Computed values

When Mg2SnGeO6 (space group #12) is calculated with DFT-PBEsol, the calculated electronic band gap is 2.3 eV.
When InGaAsSb (space group #99) (+1.5% (001) biaxial strain, out-of-plane dimension fixed) is calculated with DFT-HSE06, the calculated electronic band gap is 0.0 eV.